Simulation summary

| Formula | Symmetry | System | Functional | Remark | Result |
|---|---|---|---|---|---|
| GaAlN₂ | No. 123 | +3% uniaxial strain along [100], other dimensions held | SCAN0 | - | calculated band gap 3.31 eV |
| MgHg₄S₅ | No. 160 | - | r2SCAN meta-GGA | doubtful: the gap is so narrow that the bands may be inverted | CBM effective mass 0.04 m0 |
| BaCaF₂ | No. 12 | - | r2SCAN0 | - | mean atomic volume 26.1 Å³/atom |
| Lu2RuNi3 | R-3m | -1.2% biaxial strain in the (10-10) plane | DFT (PBEsol) | - | density of electronic states g(E) within roughly 0.2 eV on either side of the Fermi level 0.922 states/eV per atom; strain energy 3.222 meV/atom; mean in-plane stress σ∥ (positive = tensile) -3.056 GPa |
| ScNbS₄ | No. 13 | - | r2SCAN meta-GGA | - | CBM effective mass 0.38 m0 |
| In₂SnSTe₂ | No. 156 | - | SevenNet-0 (machine-learned potential) | without LO-TO splitting | top zone-centre optical mode 153 cm^-1 |
| Sc₃CuNi₂ | No. 123 | - | HSE06 hybrid DFT | - | calculated band gap 0.00 eV |
| Rh₃As₂ | No. 164 | - | HSE06 hybrid DFT | - | ΔHf -0.51 eV/atom |